## aqueous acid–base equilibrium [Cu(CH2N5)(H2O)] ⇌ H⁺ + [Cu(CH2N5)(OH)]⁻, ligand, in any protonation state: 5-aminotetrazolate
ωB97M-V/C-PCM//B3LYP-D4 with no outer waters and a literature proton hydration energy results
remark: the same calculation in ωB97M-V/SMD missed its lab check
pK_a at 25 °C: 7.0

## α-cristobalite SiO2(101) with 4.9 single silanols per nm², surface O atom (bonded to H and Si, and to Hf of the adsorbate; level with the adsorbate-free surface's top heavy atom) beside the adsorbed product of the step O-HfBr3* + NH3 → O-HfBr2(NH2)* + HBr (earlier: HfBr4 binds at O-H and loses Br as HBr), coverage 0.61 per nm²
r2SCAN+rVV10 results
remark: the product may have lower forms
r(O-H): 0.97 Å
r(O-Si): 1.67 Å
surface–adsorbate O–Hf bond length: 2.37 Å